GaP (gallium phosphide) [F-43m, no. 216], coherent twin boundary on (111), rotational twin, out-of-plane strain of −3%, with the work done against the resulting stress, held constant, included / LDA on r2SCAN geometries / electron potential-energy step across the fault, towards the cation face -0.012 eV
wurtzite Ga<sub>0.750</sub>Sc<sub>0.250</sub>N, 180° domain wall, (10-10) wall plane, IDB*-type inversion domain wall (zigzag), one random occupation of a 216-site cell / r2SCAN+rVV10 / avg. Ga bond length, mid-domain 1.957 Å / avg. Sc bond length, mid-domain 2.073 Å / average length of the bonds formed by Ga at the domain boundary 1.951 Å / average length of the bonds formed by Sc at the domain boundary 2.077 Å
dissociation of adsorbed SiHCl<sub>3</sub> into adsorbed SiCl<sub>3</sub> and H on O-covered, Si-terminated tetragonal MoSi<sub>2</sub>(112) (12.1 O nm⁻²), slab cell with a surface area of 1.24 nm² / harmonic transition-state theory on RPBE//rev-vdW-DF2 (remark: the layer has a lower arrangement that the search missed; the surface itself rearranges; may include a further rebuilding of the surface; only an estimate, as no saddle converged) / log10 of the reactive sticking probability at 300 °C, assuming no blocking by the layer -18.6
Cd-doped wurtzite ZnO with Cd on 33.3% of cation sites, fully relaxed Zn<sub>32</sub>Cd<sub>16</sub>O<sub>48</sub> supercell, one special quasi-random structure / r2SCAN+rVV10 / cell volume normalised by the number of cation sites 25.97 Å3 / c/a ratio 1.596 / average internal cell parameter u, in units of c 0.3827
clean molybdenum (110) surface, reaction [O]* + Mo(CO)6 → [O]Mo(CO)5* + CO at a full inhibitor layer of pivalic acid (bound by tBuCOOH → C5H9O* + O* + ½ H2; 2.6 per nm²), A = 1.54 nm², P = 10 Pa / transition-state theory on r2SCAN+rVV10 (remark: not checked against measurements; with estimated vibrations) / E<sub>a</sub> for desorption of the gaseous product (Arrhenius, 250 °C) 1.62 eV / log10 of the prefactor of desorption of the gaseous product in s⁻¹ at 250 °C 19.0 / log10 k in s⁻¹ for the product desorption step at 250 °C 3.4
O/Al(110) with 26.7 O atoms nm⁻² adsorbed on the originally clean surface, removal of one surface atom as AlO(g), 0.90 nm² slab cell / rev-vdW-DF2//r2SCAN+rVV10 (remark: not checked against measurements; a rebuilt layer, which a real surface needn't reach; an upper bound) / E<sub>removal</sub> (easiest site found, any ligands from the surface) 7.26 eV
ZrN (zirconium nitride) [Fm-3m, no. 225], Zn<sub>i</sub> diffusion / r²SCAN (remark: not checked against measurements) / migration energy for three-dimensional diffusion 2.06 eV / highest saddle-point energy along the Zn diffusion path relative to bulk Zn 9.98 eV / energy of the true interstitial relative to the lowest-energy configuration, in which it occupies a host site 0.92 eV / diffusion barrier between interstitial sites, excluding paths that rest on a host atom's site 1.14 eV
gas-phase silylation TS for NbCl<sub>5</sub> + SiHCl<sub>3</sub> → Nb(SiCl<sub>3</sub>)Cl<sub>4</sub> + HCl, singlet pathway / ωB97X-D3(BJ) / length of the developing hydrogen–chlorine bond 1.48 Å / Mayer bond order of the forming H-Cl bond 0.49
an extra O atom in amorphous Al60Ti40, mean over cells / r2SCAN on a learned potential's geometries (remark: a learned potential made the glass) / mean hop length along the easiest endless path 1.5 Å
the third transition state in the aqueous cleavage of the Si-Si bond of SiH(SiH3)2-SiH3 (a cluster model of silicon) by water (helped by NH3), 3 further explicit waters, etchant at 1 mol/L, associative path; at this point: H transfer / B3LYP-D4/C-PCM / Si(central)–Si(leaving) bond length 4.010 Å / modulus of the imaginary frequency ω<sub>i</sub> 985 cm-1
bare RuAl(110), C atom (bonded to 3 H and Si; one of 3 alike) of intact adsorbed SiMe3Cl, coverage 1.00 per nm² / r2SCAN on r2SCAN+rVV10 geometries (remark: at best metastable, as a reacted form is lower; the hole is probably overscreened in this small cell; a charge-transfer final state, so the main line may lie higher) / q<sub>Bader</sub>(C) with the core hole (hole charge included) -1.42 e / adsorbate Bader electron gain in the core-hole state (overstates charge transfer) 0.56
amorphous Si<sub>3</sub>N<sub>4</sub> with 4.3×10¹⁴ cm⁻² NH<sub>2</sub> and 4.3×10¹⁴ cm⁻² NH, reaction Mo(C6H6)2 → Mo(C6H6)* + C6H6 at a full inhibitor layer of acetic acid (bound by AcOH + NH2* → C2H3O2* + NH3; 4.3 per nm²), less one molecule per cell,, in-plane cell area 1.16 nm² / r2SCAN+rVV10 (remark: not checked against measurements; a structure isn't fully relaxed; its edge-sharing tetrahedra may be unusually reactive; one patch of a glass that a learned potential made; the slab has a lower form) / reaction energy with the products still adsorbed, referenced to the separated reactants 0.59 eV / reaction energy to the fully separated products, referenced to the separated reactants 1.07 eV
Ru (ruthenium) [P6<sub>3</sub>/mmc, no. 194], solute Mo on the (0001) surface, (01-19) vicinal slab, no reconstruction, alternating A/B steps, avg. terrace width 10.5 Å, step type: B (close-packed, triangular microfacet), coverage: 1 Mo per 8.1 Å of step, adatom site: terrace hcp / RPBE on rescaled PBEsol geometries / μ(Mo) 0.0 Bohr magnetons
a-InGaZnO<sub>4</sub> slab with 6.9 surface OH per nm², reaction aniline → NHPh* + H* (by N-H scission), in-plane cell area 1.16 nm² / r2SCAN+rVV10 (remark: one patch of a glass that a learned potential made; the slab has a lower form) / d(H–O) of the new bond in the product 0.97 Å / d(N–Ga) of the new bond in the product 1.89 Å
a 5-layer stack of WS2 in AbA CaC BcB CbC BcB stacking, sites lettered from the bottom, anions in capitals / HSE06-D3(BJ) on r2SCAN+rVV10 geometries (remark: not checked against measurements) / electrostatic potential jump from the vacuum below to the vacuum above 98.6 mV / vertical 2D polarization (up is positive) 0.873 pC/m
gas-phase DEA reaction e⁻ + SeCl → Se⁻ + Cl / PBE0-D3(BJ)//ωB97X-D3(BJ) (remark: not checked against measurements) / minimum energy thermochemically required for the reaction at 0 K 0.82 eV